Calculated properties

Within PBEsol, CdZnSn2O6 (R3) is found to have a bulk modulus B_0 of 148 GPa.
h-BN (P6_3/mmc, No. 194) was studied in rev-vdW-DF2, where its bulk modulus B_0 equals 139 GPa. Experiment gives it a bulk modulus of 36.7 GPa (h-BN).
Within GFN1-xTB (tight binding), R8 Ge (R-3, No. 148) is found to have a bulk modulus B_0 of 60 GPa. Experiment gives Ge (Fd-3m) a bulk modulus of 77.2 GPa.
Within SevenNet-l3i5 (machine-learned potential), cubic B6La (Pm-3m, No. 221) is found to have a bulk modulus B_0 of 177 GPa. Experiment gives it a bulk modulus of 164 GPa (CaB6 type).